Simulation summary

Interstitial Pd in V2AlC (P63/mmc) was studied in r²SCAN, where its magnetic moment of Pd equals 0 μB, its relaxation volume equals 18.0 Å³, its shortest Pd-Al distance equals 2.19 Å and its shortest Pd-V distance equals 2.74 Å.